DFT results

## lead zinc sulfide Pb3ZnS4 (P-43m, #215), lattice fixed to that of Pb3ZnSe4
HSE06+BSE results
median optical transition energy: 3.952 eV